DFT-r2SCAN run on Zr3Si (zirconium silicide) in P42/n, dilute Rh solute finished: enthalpy of solution of Rh substituting for Si = -1.30 eV, solution energy of Rh on the Si site at saturation = 0.47 eV, misfit volume of substitutional rhodium on the silicon sublattice = 0.9 Å³, Rh–vacancy binding energy for Rh on the Si site = 0.18 eV